Simulation summary

Zn4Ir3Ni (Im-3m, no. 229) / r²SCAN / density: 14.15 g/cm³ / energy above competing phases: 34 meV/atom / cohesive energy: 4.20 eV/atom / states at Fermi level: 0.47 per eV per atom
ZnY2(100) slab (Pnma, no. 62) / r²SCAN / surface energy: 1.25 J/m²
In4PdRh3 (Im-3m, no. 229) / r2SCAN+rVV10 / formation energy: -0.53 eV per atom
Re26Ta27 (Pm-3m, no. 221), spin polarisation off / r²SCAN / formation energy: -0.46 eV per atom
K2CaSnCl6 (P21/c) / HSE / calculated least direct gap: 4.67 eV / calculated band gap with spin-orbit coupling: 4.47 eV
Mg3WO6 (R3) / HSE / calculated least direct gap: 5.11 eV / density: 5.58 g/cm³ / energy above competing phases: 18 meV/atom
AlCuP2Se6 (R3, no. 146) / the study of doping limits (r2SCAN+rVV10, against HSE06's band edges) / n-type doping limit below the conduction-band bottom: 1.39 eV
CaCoNiSi2 (I-4m2), (001) surface / r²SCAN / surface energy: 1.40 J/m²
AgBa2Li2AsTe2 (P-3m1, no. 164), neutral tellurium vacancy (V_Te), at the Te-rich extreme / r2SCAN+rVV10 / formation energy: 4.49 eV
copper(II) chromate(100) slab (P-1, no. 2) / r2SCAN+U+rVV10 / surface energy: 0.26 J/m²
CaMnO2 (R-3m) / r²SCAN / largest atomic moment: 4.24 μB / magnetisation: 0.00 T / lead of parallel spins over the best other order: -20 meV per magnetic atom
Rb3NbTeS3 (F-43m) / HSE / calculated least direct gap: 2.43 eV
Hf5Sb3 (P63/mcm, no. 193) / r²SCAN / net magnetic moment: 0.00 μB per atom
ordered W0.5Mo0.5S2(100) slab (Amm2, no. 38) / HSE06, with the vacuum from r2SCAN+rVV10 / ionisation energy by HSE06: 5.62 eV / electron affinity by HSE06: 4.16 eV
Zr2ScKO2N2 (R3m, no. 160) / r²SCAN / net magnetic moment: 0.00 μB per atom
Ni2TaTe3 (P21/m, no. 11) / GGA-PBEsol / density: 8.49 g/cm³ / states at Fermi level: 0.41 per eV per atom